Simulation summary

Task: estimate the r2SCAN-L result for monoclinic TiMo2Si3Ge3 [#5] (remark: doubtful: it includes the strain energy of another functional's geometry).
Answer: energy of mixing ΔE_mix (reference states: TiMo2Ge6 and TiMo2Si6, both in space group C222) 31.99 meV atom⁻¹